Formula & Space group & System & Method & Remark & Result \\
\hline
Pb$_2$CuO$_3$ & Immm & - & GGA-PBEsol & - & electronic density of states near the Fermi level (within about 0.2 eV) 0.150 states/eV per atom \\
Zn$_2$PF & R$\bar{3}$m & - & GGA-PBEsol & - & electronic density of states near the Fermi level (within about 0.2 eV) 0.183 states/eV per atom; mean Fermi velocity ⟨v$_F$⟩ 5.493 10⁵ m/s \\
Pd$_2$Au$_3$In$_2$Ge$_3$ & P2/m & - & GGA-PBEsol & - & electronic density of states near the Fermi level (within about 0.2 eV) 0.390 states/eV per atom \\
Pb$_5$C$_3$Ge$_2$ & P3m1 & at 1.5 GPa & WC & - & electronic density of states near the Fermi level (within about 0.2 eV) 0.211 states/eV per atom \\
IrNiGeSi & Pm & - & SCAN & - & electronic density of states near the Fermi level (within about 0.2 eV) 0.326 states/eV per atom \\
AuCuPdSn & P3m1 & - & GGA-PBE & - & electronic density of states near the Fermi level (within about 0.2 eV) 0.443 states/eV per atom; mean Fermi velocity ⟨v$_F$⟩ 7.435 10⁵ m/s \\
RhCo & R$\bar{3}$m & - & GGA-PBEsol & - & electronic density of states near the Fermi level (within about 0.2 eV) 1.523 states/eV per atom; mean Fermi velocity ⟨v$_F$⟩ 3.440 10⁵ m/s; spin polarization near the Fermi level -27.08 %; highest spin moment of any atom 1.853 Bohr magnetons \\
CdZnO2 & P4/mmm & at 1 GPa & LDA & - & electronic density of states near the Fermi level (within about 0.2 eV) 0.082 states/eV per atom \\
Sn$_5$Si$_2$C$_3$ & Cm & on the lattice of Ge5Si2C3 & LAK & doubtful & electronic density of states near the Fermi level (within about 0.2 eV) 0.303 states/eV per atom \\
Zr$_2$VN$_3$ & Immm & - & TPSS & - & electronic density of states near the Fermi level (within about 0.2 eV) 0.387 states/eV per atom; spin polarization near the Fermi level 15.94 %; highest spin moment of any atom 1.429 Bohr magnetons \\
Pd$_4$GeSi & P$\bar{6}$m2 & at 1.5 GPa & GGA-PBEsol & - & electronic density of states near the Fermi level (within about 0.2 eV) 0.506 states/eV per atom \\
In$_3$Te$_4$ & R$\bar{3}$m & +0.8% biaxial strain in the (0001) plane & PBE+D3(BJ) & - & electronic density of states near the Fermi level (within about 0.2 eV) 0.243 states/eV per atom; strain-induced change in total energy 0.878 meV atom⁻¹; mean biaxial stress (tension positive) 0.582 GPa \\